DFT results

formula, symmetry, functional, formation energy [eV atom⁻¹]
Pt5Al2, "Ibam, #72", r²SCAN, -0.71